According to r2SCAN+rVV10, TlAcMnSe3 in P2_1/m, no. 11 has a zz component of the Ac electric-field-gradient tensor in its principal axis system of 16.7 ×10²¹ V/m² and an asymmetry parameter of the electric field gradient at Ac of 0.14.